Simulation summary

molybdenum chromium germanide (Mo3Cr3Ge2) (R32)
functional: PET-OMat-S (machine-learned potential)
K_0: 238 GPa

zinc-blende Si0.5Ge0.5
functional: GFN1-xTB (tight binding)
K_0: 77 GPa

Ag2CdSiSe4 (I-4)
functional: MACE-MPA-0 (machine-learned potential)
K_0: 44 GPa

ordered Mg0.5Zn0.5O (P3m1)
functional: PBEsol
K_0: 133 GPa